Compound	Space group	System	Functional	Remark	Result
Y2Ni2Ga(011) surface	#71	Y-terminated, with Ni beneath	r²SCAN	-	directionally averaged tensile surface stress 1.7 N/m
indium tellurate	#150	In_i defect, in the growth regime where the defect forms most readily	r2SCAN with HSE06 band edges	further charges may be stable	formation energy E_f of the defect with charge +3 for a Fermi level at the top of the valence band -3.97 eV
CeN	Fm-3m	(111) surface, ending in half a plane of Ce over N	r²SCAN	-	Ce magnetic moment (topmost sites, within atomic spheres) 0.76 Bohr magnetons
Ba4SrSn5O15(001) surface	#123	SnO2-terminated, with BaO, SnO2, BaO, SnO2 and SrO beneath, from the bulk band edges	r²SCAN	-	E_vac − E_VBM 5.9 eV
half-Heusler MgAuSn(110) surface	#216	MgAuSn-terminated, with MgAuSn beneath	r²SCAN	-	E_vac − E_F 4.4 eV
Ag2Ga2Te3Se	#5	Ag_Ga defect, in the growth regime where the defect forms most readily	r2SCAN+rVV10 with HSE06 band edges	-	formation energy E_f of the defect with charge 0 for a Fermi level at the top of the valence band 1.46 eV; formation energy E_f of the defect with charge -1 for a Fermi level at the top of the valence band 1.64 eV; formation energy E_f of the defect with charge -2 for a Fermi level at the top of the valence band 2.13 eV
SrO2	Pnma	F on O's site, site 4c at 0.37 0.25 0.57	r2SCAN with HSE06 band edges	further charges may be stable	acceptor ionization energy (1-/0) 1.62 eV; transition level ε(1-/0) measured down from the CBM 2.63 eV
BaNb2O6	Pbam	N on O's site, site 4h at 0.11 0.8 0.5	r2SCAN with HSE06 band edges	-	zero-phonon line for electron capture in charge state 0 2.44 eV; lattice relaxation energy for electron capture by the 0 charge state 1.21 eV; ⟨ħω⟩ (e⁻ capture, initial q = 0) 64 meV; lower-bound Huang-Rhys factor for capture of an electron by the defect with charge 0 18.9; classical electron capture barrier ΔE_b (initial charge 0) 0.31 eV; emission maximum assuming radiative electron capture by a center of charge 0 1.22 eV
Sc2Co3Ir(0001) surface	#166	terminated by half a plane of Ir, with Sc beneath	r²SCAN	-	E_vac − E_F 3.4 eV
AgMn2InTe4	#121	neutral V_Te defect, μ_Te at the Te-rich limit	r2SCAN+rVV10	-	ΔE_f without atomic relaxation 3.82 eV; change in net magnetic moment 0.0 Bohr magnetons
europium dicarbide(101) surface	#139	terminated by half a plane of C, with half a plane of C and Eu beneath	r²SCAN	-	Eu magnetic moment (topmost sites, within atomic spheres) 6.54 Bohr magnetons
orthorhombic magnesium germanium nitride	-	neutral V_Ge defect, μ_Ge at the Ge-rich limit	r²SCAN	-	E_f 7.8 eV
SiAsTe3	R-3	-	r2SCAN+rVV10	-	E_exfol 18.1 meV Å⁻²; E_exf per atom 76 meV atom⁻¹; IE (monolayer) 5.19 eV
BiMoO4F	C2/m	(20-1) surface, ending in O over Bi	r²SCAN	-	surface energy σ 0.2 J m-2
bulk 2H-molybdenum(IV) sulfide	-	La_i diffusion, q = +3	HSE	r2SCAN's barrier changed by -0.38 eV from the smaller supercell to the larger, so it may not be converged in the cell's size	migration energy in the (0 0 1) plane 1.78 eV
wurtz-stannite Li2CdSiS4	-	Si_Li defect	r2SCAN with HSE06 band edges	-	transition level ε(1+/3+) measured from the VBM 1.70 eV; transition level ε(1+/3+) measured down from the CBM 2.17 eV; transition level ε(0/1+) measured from the VBM 2.86 eV; donor ionization energy (0/1+) 1.01 eV; acceptor ionization energy (1-/0) 3.13 eV; transition level ε(1-/0) measured down from the CBM 0.74 eV
HgGa4As4Se	#160	Li_Hg defect, in the growth regime where the defect forms most readily	r2SCAN+rVV10 with HSE06 band edges	-	formation energy E_f of the defect with charge 0 for a Fermi level at the top of the valence band 0.89 eV; formation energy E_f of the defect with charge -1 for a Fermi level at the top of the valence band 0.92 eV
Cs2PSe5(001) surface	#2	Se-terminated, with Cs beneath, from the bulk band edges	r2SCAN+rVV10	-	E_vac − E_VBM 5.0 eV
Co3Ru	#187	dilute Cu solute	r²SCAN	it replaces Ru; with a chemical potential of 0.0 eV for the replaced atom	impurity solution energy relative to its pure element -0.12 eV
orthorhombic scandium tungstate(010) surface	-	terminated by 4 O, with W and 2 W beneath, from the bulk band edges	r²SCAN	-	E_vac − E_VBM 10.1 eV
monoclinic HfO2	P21/c	C on O's site next to Y on Hf's site	r²SCAN	-	ΔE relative to the closest pair (lowest found, q = -3, d = 3.84 Å) -0.57 eV; ΔE relative to the closest pair (lowest found, q = -3, d = 4.02 Å) -0.51 eV; ΔE relative to the closest pair (lowest found, q = -3, d = 4.24 Å) -0.50 eV; ΔE relative to the closest pair (lowest found, q = -3, d = 4.36 Å) -0.54 eV; ΔE relative to the closest pair (lowest found, q = -3, d = 4.45 Å) -0.49 eV; ΔE relative to the closest pair (lowest found, q = -3, d = 4.49 Å) -0.35 eV
wurtzite aluminium nitride	#186	Pd_Al defect, in the growth regime where the defect forms most readily	r2SCAN with HSE06 band edges	-	formation energy E_f of the defect with charge +3 for a Fermi level at the top of the valence band 3.49 eV; formation energy E_f of the defect with charge +2 for a Fermi level at the top of the valence band 3.36 eV; formation energy E_f of the defect with charge +1 for a Fermi level at the top of the valence band 3.87 eV; formation energy E_f of the defect with charge 0 for a Fermi level at the top of the valence band 5.31 eV; formation energy E_f of the defect with charge -1 for a Fermi level at the top of the valence band 8.12 eV; formation energy E_f of the defect with charge -2 for a Fermi level at the top of the valence band 11.89 eV
Tl4Ta2S11(010) surface	#2	S-terminated, with Tl (out of TlS), S, S, S (out of TlS), Ta and S beneath	r2SCAN+rVV10	-	surface energy σ 0.3 J m-2
ScTiSbO6	P-31c	Al on Ti's site	r2SCAN with HSE06 band edges	further charges may be stable	zero-phonon line for electron capture in charge state 0 3.27 eV; lattice relaxation energy for electron capture by the 0 charge state 1.22 eV; ⟨ħω⟩ (e⁻ capture, initial q = 0) 61 meV; lower-bound Huang-Rhys factor for capture of an electron by the defect with charge 0 20.1; classical electron capture barrier ΔE_b (initial charge 0) 0.86 eV; emission maximum assuming radiative electron capture by a center of charge 0 2.05 eV
NiAl0.733Zn0.267	Pm-3m	random alloy	r²SCAN	-	volume per atom 12 Å³ per atom
Sr1.833Ba0.167Ti6O13	#12	random alloy	HSE	-	calculated E_gap 1.4 eV
Ba2HfSe2S2	I4/mmm	Nb on Hf's site, in the growth that favours it most	r2SCAN+rVV10 with HSE06 band edges	further charges may be stable	ΔH_f (E_F = E_VBM + E_g/2) 0.02 eV
Ba2Mg3Si4	C2/m	(20-1) surface, ending in Mg over Si and 2 Si	r²SCAN	-	directionally averaged tensile surface stress 0.8 N/m
AcCl3	P63/m	(11-20) surface, ending in Cl over Cl	r2SCAN+rVV10	-	E − E_VBM of occupied surface states 0.25 eV; directionally averaged tensile surface stress 0.7 N/m
rhombohedral sodium hexafluoroarsenate(V)	#148	(0001) face, terminated by half a plane of Na, with 3 F beneath	r²SCAN	-	outward relaxation of surface Na atoms relative to the slab center -1.70 Å
CaMg3GeN4	Cm	Li on Mg's site, site 2a at 0.79 0 0.15, in equilibrium with the phases into which the crystal would decompose	r2SCAN with HSE06 band edges	further charges may be stable	ΔH_f (E_F = E_VBM + E_g/2) 1.28 eV
CdZnTe2	P-4m2	V on Zn's site	r2SCAN+rVV10 with HSE06 band edges	-	transition level ε(0/1+) measured from the VBM 0.75 eV; donor ionization energy (0/1+) 1.07 eV